## GaIn2SbAs4 (I-42m)
r2SCAN results
formation energy: -0.15 eV per atom

## Ga3Al5N4As4 (Cm)
r²SCAN+D4 results
formation energy: -0.31 eV per atom

## WCo2Si3 (P-4m2)
PBEsol results
formation energy: -0.44 eV per atom

## HfZrSr2O6 (Fm-3m)
r²SCAN+rVV10 results
formation energy: -3.72 eV per atom

## Sn3NiRu2 (Cmmm)
LDA results
formation energy: -0.16 eV per atom

## ZnAs2Te (R3m)
HSE06+D3(BJ) results
formation energy: -0.09 eV per atom

## RuZrSi (P-62m)
r2SCAN results
formation energy: -0.99 eV per atom

## CrMo2NbN4 (P3m1), P3m1 order with 14% unlike pairs
SevenNet-0 (machine-learned potential) results
formation energy: -0.56 eV per atom